Calculated properties

[r2SCAN] NaSr7Ir4Ta4O24 (space group P1), (11-1) surface: γ_surf = 1.48 J/m2
[r2SCAN] Ge3Si(11-21) surface (space group P3m1) (remark: may be polar): γ_surf = 1.28 J/m2
[r2SCAN] NaGa3Ge (space group P4/mmm), (113) surface (remark: perhaps lowered by a distortion): γ_surf = 0.56 J/m2
[r2SCAN+U] Ni2SiO4 (space group Fd-3m), (111) surface: γ_surf = 2.01 J/m2